First-principles data

Formula & Functional & Remark & Perpendicular height of the Mo atom above the sheet's outermost atomic plane for q = 0 [angstrom] & Bader charge of the Mo atom in charge state 0 [e] \\
\hline
free-standing 2H-WSe$_2$ monolayer with an adsorbed Mo atom & hybrid DFT (HSE06) & the same atoms are lower as another defect; such sites, shapes and spins missed their lab check & 2.28 & 0.29 \\